Simulation summary

| compound | space group | case | theory | remark | mean outward displacement of first-shell atoms from the defect site [angstrom] | displacement d_max of the most displaced host atom [angstrom] |
|---|---|---|---|---|---|---|
| monoclinic ScAl2B3N6 | Cm, monoclinic | neutral B vacancy (site 2 of 3), 36 atoms/cell | r²SCAN | - | 0.328 | 0.889 |
| rhombohedral Y2Rh3Si | R-3m, rhombohedral | neutral Y vacancy, 24 atoms/cell | r²SCAN | - | -0.052 | 0.607 |
| orthorhombic RuNiAl12 | Amm2, orthorhombic | neutral Al vacancy (next to 9 Al, 1 Ni and 1 Ru), 28 atoms/cell | r²SCAN | doubtful: a label or description may not fit the structure that was computed | -0.253 | 2.517 |
| orthorhombic Rb4AuBr3 | Cmmm, orthorhombic | neutral Au-on-Br antisite defect (site 2 of 2), 32 atoms/cell | r²SCAN | - | 0.020 | 0.022 |